DFT results

crystal, space group, theory, total magnetic moment without the 4f contribution [μB per formula unit]
NaNdCu₂F₈, "I422, tetragonal", r2SCAN meta-GGA, 0.00